DFT results

C$_{10}$H$_4$Cl$_5$NO$_2$S (space group P$\bar{1}$), uniaxial strain ∥ [001]: -1% by HSE06+D3(BJ) -> electron band mass 4.42 mₑ
B2ClBr5 (space group Pm), at 2 GPa by HSE06+BSE -> binding energy of the lowest zero-momentum exciton 2.111 eV, spectral position of the lowest-energy bright exciton 4.086 eV, n at 589 nm including e–h interaction 2.020
post-perovskite CaPtO$_3$ by r2SCAN meta-GGA (remark: doubtful) -> hole eff. mass (directional harmonic avg.) 1.998 mₑ
Ca$_6$Ga$_2$O (space group Fm$\bar{3}$m) by HSE06 hybrid DFT -> DOS near E$_F$ (about ±0.2 eV) 0.888 states/eV per atom, second-order elastic constant C$_{11}$ 12.36 GPa, second-order elastic constant C$_{12}$ 48.59 GPa, second-order elastic constant C$_{44}$ 36.75 GPa
Mn$_2$BiSb$_3$ (space group Fmm2) by r2SCAN meta-GGA -> DOS near E$_F$ (about ±0.2 eV) 0.508 states/eV per atom, degree of spin polarisation around E$_F$ -27.34 %, largest local spin magnetic moment μ$_{spin}$ 3.773 Bohr magnetons
Rb2ScRuO6 (space group Fm-3m, cubic), constrained to the K2ScRuO6 lattice by r2SCAN meta-GGA -> polycrystalline Poisson's ratio ν (Hill average) 0.259, longitudinal sound speed in the polycrystalline material 7.402 km s⁻¹, transverse acoustic velocity v$_T$ in polycrystalline form 4.220 km s⁻¹, Θ$_D$ (elastic) 599.3 K
InSiTe$_3$, two-dimensional structure, strained +3% along both in-plane axes by evGW0@r2SCAN -> calculated electronic band gap 2.06 eV
Rh$_2$RuAl$_4$ (space group R3m), biaxially strained by -1% in the (0001) plane by HSE06 hybrid DFT (remark: doubtful: the average over energy may be far from the value at the Fermi level itself, and can even change the other way) -> DOS near E$_F$ (about ±0.2 eV) 0.440 states/eV per atom
Co$_2$Pt$_2$Cu$_3$ (space group I4mm) by r2SCAN meta-GGA -> V/N 12.6 Å^3/atom
C10H12N2 (space group P21/c), at 2 GPa by r2SCAN+rVV10 -> calculated electronic band gap 4.01 eV
C$_6$H$_2$Br$_4$ (space group P2$_1$/c) by r2SCAN+D3(BJ) (remark: doubtful: it includes the strain energy of another functional's geometry) -> E$_{form}$ -0.02 eV per atom
Ti$_4$RuFe$_3$ (space group I4/mmm), at a pressure of 6 GPa by r2SCAN meta-GGA -> V/N 12.8 Å^3/atom
VWAs$_2$ (space group Pmc2$_1$) by HSE06 hybrid DFT -> V/N 15.5 Å^3/atom
VSe$_5$ (space group Cmcm), ferromagnetic by rev-vdW-DF2 -> E$_{form}$ -0.33 eV per atom
Nb$_2$BiS$_6$ (space group C2/m), biaxially strained by -1.5% in the (001) plane by r2SCAN meta-GGA -> distance from niobium to the furthest atom in its first coordination sphere 2.514 Å, relative change in the (001) interplanar spacing 1.305 %
HfPtS$_3$Te (space group P3m1), uniaxial strain ∥ [0001]: +4.5% by TPSS -> electron band mass 0.64 mₑ